| crystal | space group | case | method | surface formation energy [J/m^2] |
|---|---|---|---|---|
| intermetallic Mg5Zn4(100) surface | No. 139 | 8.7 Å film | DFT-PBEsol | 0.80 |